The (12-32) surface of α-GeTe [R3m] was studied in r2SCAN+rVV10, where its surface energy equals 0.45 J/m².
A (100)-oriented surface of NbZrTe4 [C2/m] was studied in r²SCAN, where its surface energy equals 0.06 J/m².
The (112) surface of MnPt6Zn5 [Cmmm] was studied in r²SCAN, where its surface energy equals 1.71 J/m².
The (11-20) surface of Hf2Mn3Ir [P63/mmc] was studied in r²SCAN, where its surface energy equals 2.17 J/m².
The (011) surface of AcSiSe3 [P21/c] was studied in r2SCAN+rVV10, where its surface energy equals 0.51 J/m².
A (0001)-oriented surface of Pb3CuZr5 [P63/mcm] was studied in r²SCAN, where its surface energy equals 1.44 J/m².
Within rev-vdW-DF2, the (0001) surface of Sb4S3 [R-3m] is found to have a surface energy of 0.20 J/m².
A (310)-oriented surface of Ga11BiBa2O20 [Cm] was studied in r²SCAN (remark: perhaps lowered by a distortion), where its surface energy equals 1.24 J/m².
Within r²SCAN, a (11-1)-oriented surface of Sn4Zr3Sb2 [C2] is found to have a surface energy of 0.99 J/m².
The (210) surface of NiZnSn [F-43m] (no spin) was studied in r²SCAN, where its surface energy equals 1.29 J/m².
Within r²SCAN, a (100)-oriented surface of SnSr2O4 [Cmce] is found to have a surface energy of 1.06 J/m².
The (001) surface of BaLaAlO4 [P212121] was studied in r²SCAN, where its surface energy equals 1.09 J/m².
Within r²SCAN, a (10-14)-oriented surface of Fe9Ti2Er [R-3m] is found to have a surface energy of 2.45 J/m².
The (100) surface of Sc3AlC4 [Immm] was studied in PBEsol, where its surface energy equals 2.11 J/m².
Within r2SCAN+rVV10, a (10-1)-oriented surface of NiGeSb [P21/c] (no spin) is found to have a surface energy of 1.06 J/m².
A (111)-oriented surface of Pt5AgSe8 [F-43m] was studied in r²SCAN, where its surface energy equals 0.55 J/m².
A (001)-oriented surface of InPdSc2 [P4/mmm] was studied in r²SCAN, where its surface energy equals 1.44 J/m².
A (231)-oriented surface of Ir4Rh [I4/m] was studied in r2SCAN+rVV10, where its surface energy equals 3.26 J/m².
Within r²SCAN, a (041)-oriented surface of MoBe15O16 [Cm] (remark: may be polar) is found to have a surface energy of 0.95 J/m².
The (10-1) surface of Cu8In7GaSe8S8 [C2] was studied in r²SCAN, where its surface energy equals 0.54 J/m².
A (110)-oriented surface of BeCu2SiTe4 [I-4] was studied in r²SCAN (remark: may be polar), where its surface energy equals 0.45 J/m².
Within r²SCAN, the (201) surface of BaTi2O5 [C2] is found to have a surface energy of 1.03 J/m².
Within r²SCAN, a (11-20)-oriented surface of In3Li8 [R-3m] is found to have a surface energy of 0.66 J/m².
Within r2SCAN+rVV10, a (11-23)-oriented surface of 27R-SiC (remark: may be polar) is found to have a surface energy of 3.54 J/m². In the lab, SiC (phase not stated) shows a mean surface energy of 2.8 J/m² (ceramic).
Within r2SCAN+rVV10, a (112)-oriented surface of Zn2SiSe4 [I-4] is found to have a surface energy of 0.68 J/m².
Within r²SCAN, a (100)-oriented surface of Au2CuPd8 [C2/m] is found to have a surface energy of 1.60 J/m².
A (20-1)-oriented surface of Al3Ca2Ge [Cm] was studied in r²SCAN, where its surface energy equals 0.65 J/m².
A (10-11)-oriented surface of ReB2-type MnB2 was studied in r²SCAN, where its surface energy equals 2.82 J/m².
A (100)-oriented surface of Mo2CaO4 [Fd-3m] was studied in r2SCAN+U, where its surface energy equals 1.40 J/m².
Within r2SCAN+rVV10, a (110)-oriented surface of Ba3Sb2O [Pbam] (remark: may be polar) is found to have a surface energy of 0.69 J/m².
Within r2SCAN+rVV10, a (011)-oriented surface of columbite Nb2MgO6 (remark: perhaps lowered by a distortion) is found to have a surface energy of 1.33 J/m².
The (10-14) surface of Lu2GeTe [R-3m] was studied in r2SCAN+rVV10, where its surface energy equals 0.88 J/m².